## wurtzite AlN (P63mc), Sr on Al's site, charge +2, spin 3/2, about Cs symmetry, nucleus: Al with 4 N at 1.85 to 1.94 Å, 1.94 Å from the atom with the most spin, mean of 2 alike
DD-PBE0 on HSE06 geometries results
remark: the ground state is unsure; the isotropic part lacks core polarization
²⁷Al isotropic hyperfine coupling constant: -6.80 MHz
b(²⁷Al) = (A_∥ − A_iso)/2: 0.29 MHz